beta-trisilicon tetranitride, antimony-on-nitrogen substitution (SbN), charge -1, spin 1/2, on the N site with 3 Si at a mean 1.74 Å, about Cs symmetry, nucleus: Si with 4 N at 1.73 to 1.74 Å, 4.59 Å from the atom with the most spin
functional: HSE06
remark: this charge is never the stable one; the isotropic part lacks core polarization
A_iso(²⁹Si): -56.3 MHz
b(²⁹Si) (A∥ = a + 2b): -3.40 MHz

α-quartz SiO2 in P3221, interstitial C, charge +1, spin 1/2, about C1 symmetry, nucleus: Si with 3 O at 1.58 Å and 1 C at 1.97 Å, 2.69 Å from the atom with the most spin
functional: PBEsol on HSE06 geometries
remark: a lower, rearranged state exists; the isotropic part lacks core polarization
A_iso(²⁹Si): -171 MHz
b(²⁹Si) (A∥ = a + 2b): -15.2 MHz

diamond cubic Si in Fd-3m, As on Si's site next to Pt on Si's site, charge -1, spin 1, about C3v symmetry, nucleus: Si with 4 Si at 2.35 to 2.36 Å, 5.99 Å from the atom with the most spin, mean of 3 alike
functional: PBEsol on HSE06 geometries
remark: the ground state is unsure; sensitive to the k-mesh; rough, as it's sensitive to the k-mesh; the isotropic part lacks core polarization
A_iso(²⁹Si): -3.55 MHz
b(²⁹Si) (A∥ = a + 2b): -0.71 MHz

4H-carborundum in P6_3mc, hydrogen–hydrogen defect pair (H_{i}–H_{i}), 4H polytype, charge -1, spin 1/2, about C1 symmetry, nucleus: Si with 4 C at 1.88 to 1.89 Å, 3.95 Å from the atom with the most spin
functional: r²SCAN on HSE06 geometries
remark: this charge is never the stable one; the isotropic part lacks core polarization
A_iso(²⁹Si): -29.7 MHz
b(²⁹Si) (A∥ = a + 2b): -3.61 MHz

Si2N2O in Cmc21, vacancy of O next to a vacancy of Si, charge 0, spin 1, about C1 symmetry, nucleus: Si with 1 O at 1.63 Å and 3 N at 1.69 to 1.74 Å, 1.69 Å from the atom with the most spin, the lower in isotropic coupling's size of 2 such
functional: r²SCAN on HSE06 geometries
remark: the ground state is unsure; the isotropic part lacks core polarization
A_iso(²⁹Si): 16.1 MHz
b(²⁹Si) (A∥ = a + 2b): -1.14 MHz